Computed values

Q: What does r2SCAN+rVV10 give for a (021) slab of InSrI3 (Cmcm) (remark: perhaps lowered by a distortion)?
A: The surface energy is 0.22 J/m2.

Task: estimate the r2SCAN result for a (101) slab of Al2Pd2Ce (P4/nmm).
Answer: surface energy 1.39 J/m2